Computed values

formula; symmetry; case; functional; calculated band gap [eV]
ZrNi2Cu; I4/mmm; (100) surface, 7.6 Å film; r2SCAN meta-GGA; 0.00
Ta3In; -; slab model of the (110) surface, about 7 Å thick; r2SCAN meta-GGA; 0.00
orthorhombic Mg4La2IrRh; Amm2, #38; (0 1 0)-oriented surface, 6.2 Å film; HSE06 hybrid DFT; 0.00
hexagonal La3Pd2NiSn3; P-62m, #189; (10-10)-oriented surface, 6.6 Å film; HSE12s; 0.00